[rev-vdW-DF2] pristine (111) facet of Cu, ordered monolayer of the phosphonic acid C6H2F5O3P (R-PO(OH)2 → RPO3H* + ½ H2, R = pentafluorophenyl), 2.6 × 10¹⁴ molecules/cm², 1 per cell (remark: this kind of calculation missed its lab check; such tilts were far too large): tilt angle of the tails relative to the surface normal = 43 deg
[HSE06 on r2SCAN+rVV10 geometries] brookite TiO2 with 1 Al for Ti and 1 Cl for O in 16 formula units, lowest arrangement found, stress-free, space group P1 (remark: not checked against measurements; the brookite cell's phonons weren't tested): theoretical energy band gap = 3.97 eV
[r2SCAN+rVV10] Ru(0001) with 1.0 Cl per nm² on its terrace, etch step *RuO2 + *Cl → RuO2Cl(g) (the Ru is an adatom, and takes Cl from the terrace), 1.01 nm² cell (remark: not checked against measurements; a structure isn't fully relaxed; the open-shell product is less sure): desorption energy (E_des) of the gas-phase product = 4.68 eV
[r2SCAN+rVV10] clean a-Al2O3 surface, reaction SiMe3(NMe2) → SiC4H12N* + CH3* (SiMe3(NMe2) = (dimethylamino)trimethylsilane), A = 1.11 nm² per cell (remark: one patch of a glass that a learned potential made): dTS(Si–O) of the bond formed in the reaction = 1.93 Å, Si–C separation at the saddle point for the bond that breaks = 1.98 Å, lower limit on the imaginary-mode wavenumber at the TS = 122 cm-1
[DD-RSH-CAM] polar orthorhombic ZrO2, titanium substitutional on zirconium (remark: the carriers may be the host's own; a charge may not be stable; this method missed its lab check): maximum stable charge state = 2 e
[r2SCAN+rVV10] monoclinic (P21/c) ZrO2 with Sc on 3.12% of the cation sites and Ta on 3.12% of the cation sites, stress-free, one quasi-random Zr30ScTaO64 cell (remark: not checked against measurements): smallest pseudocubic lattice constant = 5.123 Å, intermediate pseudo-cubic cell parameter = 5.221 Å, longest pseudocubic lattice parameter = 5.288 Å
[HSE06 on r2SCAN geometries] low-density non-crystalline InGaZnO4 (mass density 5.24 g/cm³), Ga atom (bonded to 4 O; 3.85 Å from the defect) at an O vacancy holding two H (charge +2; as one H on metal and a hydroxyl; the missing O was bonded to 2 Ga and 1 Zn; nearest metals Ga at 1.7 Å, Ga at 1.9 Å, In at 4.0 Å, Ga at 4.0 Å and Zn at 4.2 Å) (remark: such values missed their lab check; a learned potential made the glass): C_Q(⁷¹Ga) = -8.2 MHz
[r2SCAN meta-GGA] Al [No. 225], freestanding [111]-oriented nanowire, 0.75 nm in diameter,, 19 atoms per unit cell, T = 300 K, transport along the wire axis (remark: not checked against measurements): ballistic electrical conductance for a chemical potential shift of -0.2 eV = 2.59 G₀, ballistic electrical conductance for a chemical potential shift of -0.1 eV = 2.92 G₀, ballistic electrical conductance for a chemical potential shift of +0.1 eV = 4.65 G₀, ballistic electrical conductance for a chemical potential shift of +0.2 eV = 3.35 G₀
[rev-vdW-DF2 on r2SCAN+rVV10 geometries] organosilicate glass (SiCOH) with two methyl groups to three Si (modelled as Si27C18O45H54), reaction Si-CH3 + NH3 → Si-NH2 + CH4 of one molecule with one Si-CH3 bond, lowest found in a search over such bonds (remark: barely checked against measurements; the glass is a bond-switching model; probably about 0.2 eV too low, to judge by coupled cluster on molecules): transition-state energy relative to the gas-phase molecule and pristine glass = 1.70 eV
[r2SCAN+rVV10] BMe3 adsorbed on bare Co(0001), non-dissociative adsorption, θ = 1.19 nm⁻²: sum of the net atomic Bader charges over the adsorbate = -0.41 e, work function change upon adsorption = -0.95 eV, magnitude of the net Hirshfeld spin moment on the adsorbate = 0.15 Bohr magnetons
[CCSD(T)//ωB97X-D3(BJ)] loss of Cl⁻ from HfCl2 on gas-phase electron attachment to leave neutral HfCl (remark: not checked against measurements; spin-contaminated): thermodynamic threshold energy at 0 K = 1.63 eV
[ωB97M-V//r2SCAN+rVV10] SiO2(101) (α-cristobalite, OCH3 coverage 4.9 nm⁻²), reaction OMe* + SiMe3(NMe2) → NMe2* + SiMe3(OMe) (SiMe3(NMe2) = (dimethylamino)trimethylsilane), A = 1.63 nm² per cell (remark: not checked against measurements): ΔE_rxn (separated reactants → adsorbed products) = -0.48 eV, reaction energy from the separated reactants to the separated products = 0.01 eV, product desorption energy = 0.49 eV
[r2SCAN+rVV10] OH-terminated amorphous HfO2 (6.7 OH nm⁻²), reaction O-H* + HfI4 → O-HfI3* + HI at a full inhibitor layer of bis(dimethylamino)dimethylsilane (bound by SiMe2(NMe2)2 + H* → SiC4H12N* + C2H7N; 1.7 per nm²), A = 1.19 nm² per cell (remark: an unconfirmed saddle; one patch of a glass that a learned potential made; other bonds change too): Bader charge on the reacting H atom in the transition state = 0.19 e, Bader charge on the reacting Hf atom in the transition state = 2.47 e, Bader charge on the reacting I atom in the transition state = -0.26 e
[B3LYP-D4/C-PCM with no outer waters] [Ni(CH4N2O)(H2O)5]²⁺(aq), octahedral, triplet, ligand bound by 1 carbonyl O; ligand, in any protonation state: urea: highest harmonic vibrational frequency = 3824 cm-1
[harmonic transition-state theory on optB88-vdW//rev-vdW-DF2] surface decomposition of Al(CH3)2F* to Al(CH3)2* + F* on the Al termination of Al3Ta(110) (remark: the same calculation in rev-vdW-DF2 missed its lab check on barriers): log10(kf/s⁻¹) at 200 °C = 6.6, log10(kf/s⁻¹) at 300 °C = 7.8, log10(kf/s⁻¹) at 400 °C = 8.6, lg(k_rev/s⁻¹) at 300 °C, site-normalised, unit coverages = 12.2, log10 of the reactive uptake coefficient per gas-surface collision at T = 300 °C = 0.0
[BEEF-vdW on rescaled rev-vdW-DF2 geometries] W_Mo defect 4.6 Å beneath the Si-terminated hexagonal MoSi2(10-11) surface (remark: the same calculation in rev-vdW-DF2 missed its lab check on pure metals): substitutional energy of W at the Mo site (μ_W and μ_Mo from the pure solids) = 0.50 eV